Calculated properties

Formula  Symmetry  System  Method  Nearest-neighbor distance of Zr in the bulk [Å]  Löwdin charge of Zr in the bulk [e]
Ag  Fm-3m, #225  Zr_Ag at the 1/2⟨110⟩ edge dislocation, slip vector 1/2⟨110⟩ on (111), line sense along ⟨112⟩, one defect per 9.9 Å of dislocation length  DFT-PBEsol  2.89  -0.21